Crystal; Case; Functional; Remark; Ir–O distance in the transition state, breaking bond [angstrom]; Imaginary frequency of the transition state (magnitude, rigid slab) [1/cm]; net Bader charge on the adsorbate in the activated complex [e]; ZPE correction to Ea,fwd [eV]
reaction Ir(acac)* → Ir* + acac* on Ir(211); acac: acetylacetonate; rev-vdW-DF2; the saddle is mainly another motion than the bond's breaking; 4.06; 59; -0.50; -0.01